Q: What does PBE+D3(BJ) give for ScIn2P2Sb (P-6m2, hexagonal)?
A: The volume is 28.9 A^3/atom.

Task: estimate the r2SCAN meta-GGA result for LiCo2GaO4 (C2/m) (+3% biaxial strain in the (001) plane).
Answer: volume 10.0 A^3/atom

Q: What does GGA-PBE give for Y2AgGa (P4/mmm, tetragonal) (at 6 GPa)?
A: The volume is 21.8 A^3/atom.

Task: estimate the r2SCAN meta-GGA result for Lu2Ni12P7 (P-6) (+1.5% biaxial strain in the (0001) plane).
Answer: calculated electronic band gap 0.00 eV

Q: What does GLLB-SC give for pyrochlore AgTaO3 (+1.2% biaxial strain in the (110) plane)?
A: The calculated electronic band gap is 2.57 eV.

Q: What does SevenNet-l3i5 (machine-learned potential) give for CuNi2O3 (C2/m, monoclinic)?
A: The lowest optical-branch frequency at the BZ center (negative for an imaginary mode) is 112.5 cm-1.

Task: estimate the PET-MAD-S 1.6 (machine-learned potential) result for B2 AlRu (Pm-3m) (on the lattice of TiRu).
Answer: bulk modulus B_0 142 GPa
When unstrained AlRu (Pm-3m) is measured, the bulk modulus is 208 GPa.

Q: What does MACE-MPA-0 (machine-learned potential) give for CoNi2Cu2 (I4/mmm, tetragonal)?
A: The lowest optical-branch frequency at the BZ center (negative for an imaginary mode) is 108.3 cm-1.

Task: estimate the r2SCAN meta-GGA result for MgSn2ZnO4 (Pmmm, orthorhombic).
Answer: heat of formation -1.30 eV/atom

Q: What does GGA-PBEsol give for Ga2NP (P3m1, trigonal) (on the lattice of Al2NP)?
A: The lowest optical-branch frequency at the BZ center (negative for an imaginary mode) is 84.37 cm-1.

Q: What does GGA-PBE give for ScInN2 (P4/mmm) (+3% uniaxial strain along [001])?
A: The calculated minimum direct band gap is 0.420 eV.

Task: estimate the PET-OMAD-S (machine-learned potential) result for α-Si3N4.
Answer: shear modulus (VRH average) 121.9 GPa, VRH Young's modulus 308.4 GPa, elastic stiffness constant C11 385.1 GPa, elastic stiffness constant C12 141.3 GPa, elastic stiffness constant C13 122.6 GPa and elastic stiffness constant C33 422.4 GPa
As measured, it has a Young's modulus of 310 GPa (α, ceramic). As measured, Si3N4 (phase not stated) has a shear modulus of 123 GPa.